Compound	Space group	System	experiment	Theory	Result
HfTi4N5	R-3m	-	-	SevenNet-l3i5 (machine-learned potential)	volume per atom 10.0 A^3/atom
ScYAlN3	P3m1	on the lattice of ScInAlN3	-	DFT (PBEsol)	elastic constant C44 153.1 GPa
Co4NiSi10	C2/m	-	-	PET-OMat-S (machine-learned potential)	minimum optical phonon frequency ω_min at the Γ point (imaginary modes negative) 119.7 1/cm
Mn2HgSn	Pmmm	+4.5% biaxial strain in the (100) plane, other dimensions held	-	MACE-MPA-0 (machine-learned potential)	strain energy 25.35 meV/atom; average in-plane stress (σ_xx + σ_yy)/2 (tensile > 0) 4.607 GPa
SnGe	F-43m	-	-	DFT (PBE)	ΔE relative to Cm -50.04 meV/atom
IrLi3N	Pm-3m	-	-	DFT-LDA	N(E) within ~0.2 eV of E_F 0.982 states/eV per atom; DOS spin polarization near E_F -39.50 %; max. atomic spin moment m_s 0.618 μB
Cu2O	Pn-3m	-	band gap = 2.2 eV (direct)	PBEsol+D3(BJ)	computed direct band gap 0.559 eV
PtNi3	P2/m	-	Ni0.75Pt0.25 (alloy): saturation moment per atom = 0.44 μB	DFT (PBEsol)	net spin moment 0.52 μ_B/atom